When a T-phase (P42/nmc) ZrO2 (001) film with 2 layers of metal ions and vacuum on both sides (indices for (a, b, c) = (3.6, 3.6, 5.2) Å, 2 H2O(ads) per 26 Å² on each side) is calculated with r2SCAN on r2SCAN+rVV10 geometries (remark: not checked against measurements; the film left that phase as it relaxed, and what it became depends on the search), the surface excess energy per unit area relative to the parent crystal and gaseous H2O at 0 K, averaged over both sides is -0.201 J m⁻² and the relative energy (references: bulk monoclinic P21/c and free H2O, 0 K) is -82.1 meV per cation.
When a vacuum-separated Hf0.5Zr0.5O2 (001) slab containing 2 cation planes and constructed from the non-centrosymmetric orthorhombic structure (space group Pca2_1) (2 H2O adsorbed for every 26 Å² of each face, alternately stacked Hf and Zr planes, polar direction parallel to c) is calculated with PBEsol on r2SCAN+rVV10 geometries (remark: not checked against measurements; includes the effect of the field from its faces' net charge; it may have no barrier to the lower form; only metastable), the surface excess energy per unit area relative to the parent crystal and gaseous H2O at 0 K, averaged over both sides is -0.140 J m⁻² and the relative energy (references: bulk monoclinic P21/c and free H2O, 0 K) is -59.5 meV per cation.
When an unsupported r-HfO2(111) film (R3, 3 cation layers) (orientation given for a 5.1 × 5.1 × 5.1 Å bulk cell, uncapped, face labels follow the film's initial, as-cut polarization) is calculated with one-shot HSE06 on r2SCAN+rVV10 orbitals and geometries (remark: not checked against measurements; the film left that phase as it relaxed, and what it became depends on the search), the surface excess energy per unit area relative to the parent crystal, averaged over both sides is 1.023 J m⁻² and the total energy relative to the bulk m-phase (P21/c) is 679.7 meV per cation.